Computed values

According to HSE06+D3, CaMgP₂Se₆ (space group R3) has an average volume per atom of 26 Å³ per atom. According to PBEsol, RbKSr₂Bi₂ (space group P4mm) has an average volume per atom of 46 Å³ per atom. According to r2SCAN, YLu3S4Te2 (space group C2) has an average volume per atom of 29 Å³ per atom. According to HSE06+D3(BJ), Ca4H2F2Br3Cl (space group Fmm2) has an average volume per atom of 18 Å³ per atom. At the SOGGA11 level, ordered ScAs₀.₅Sb₀.₅ (space group C2/m) shows an average volume per atom of 24 Å³ per atom. According to MACE-MPA-0 (machine-learned potential), HfZrSn (space group Pnma) has an average volume per atom of 22 Å³ per atom. At the r2SCAN level, Mg₃ZnCd₆S₂Te₈ (space group P1) shows an average volume per atom of 32 Å³ per atom. At the r2SCAN level, La3AuS6 (space group P-1) shows an average volume per atom of 26 Å³ per atom. At the PBEsol level, Zr₃Pt₂Ni (space group P2₁/m) shows an average volume per atom of 18 Å³ per atom. According to SevenNet-l3i5 (machine-learned potential), ZrNiGe (space group Pnma) has an average volume per atom of 16 Å³ per atom. At the r2SCAN level, ordered AlP₀.₅Sb₀.₅ (space group R3̄m) shows an average volume per atom of 20 Å³ per atom. At the EAM (force field) level, W₂Mo₂Co (space group Cm) shows an average volume per atom of 15 Å³ per atom.